Simulation summary

[r2SCAN meta-GGA] Ir₃Si (I4/mcm, tetragonal): heat of formation = -0.40 eV atom⁻¹ [measured: formation enthalpy -36.7 kcal/mol (298 K)]
[DD-r²SCANH with spin-orbit coupling] AlLiMg₂Te₄ (I-4, tetragonal): bandgap difference (lowest direct − fundamental, DD-r2SCANH) = 0.00 eV
[r²SCAN+rVV10] CsTa₃Te₃ (P2₁/m, monoclinic): density = 8.18 g cm⁻³, cohesive energy (E_coh) = 5.32 eV atom⁻¹, D(E_F) = 0.499 per eV per atom
[r²SCAN+D4, averaged at 300 K] BiBr₃GeS (P3m1, trigonal): avg. m_h* = 2.29 m0
[r²SCAN+rVV10] zinc nitride fluoride (Zn₂NF) (Pmc2₁, orthorhombic): heat of formation = -1.02 eV atom⁻¹
[r2SCAN meta-GGA] Al₂Cu₂P₇Si₃ (C2, monoclinic): density = 3.09 g cm⁻³, cohesive energy (E_coh) = 4.15 eV atom⁻¹, D(E_F) = 0.397 per eV per atom
[r2SCAN meta-GGA] CSiTh₃ (Cmcm, orthorhombic): atomic volume = 24.2 A^3/atom
[DFT (PBEsol)] H₅Na₂Pd (P4/mmm, tetragonal): logarithmic average phonon frequency ω_log = 72.7 meV, λ × mean-squared phonon energy = 2799 meV²